Q: What does HSE06 ΔSCF on r2SCAN+rVV10 geometries give for a C atom (bonded to H and 2 C; one of 5 alike) of intact adsorbed PhSH on amorphous HfO2 with 6.7 OH per nm² (coverage 0.84 per nm²) (remark: its lab check passed, but had no case like this; one small patch, and a learned potential made the glass)?
A: The binding energy Eb of the carbon 1s level with respect to the vacuum level of the surface without adsorbates (calibrated to one measured line) is 289.70 eV.

Q: What does HSE06 ΔSCF on r2SCAN+rVV10 geometries give for a C atom (in C5HF6O2, which has no bond to the surface; bonded to H and 2 C) of reacted hexafluoroacetylacetone (enol) (split into C5HF6O2 (with no bond to the surface) and H (on N)) on amorphous Si2N2O with 1.7 NH2, 3.4 OH and 3.4 NH per nm² (coverage 0.85 per nm²) (remark: its lab check passed, but had no case like this; one small patch, and a learned potential made the glass; the surface is metastable, as it has a lower form; other products may be lower)?
A: The binding energy Eb of the carbon 1s level with respect to the vacuum level of the surface without adsorbates (calibrated to one measured line) is 288.98 eV.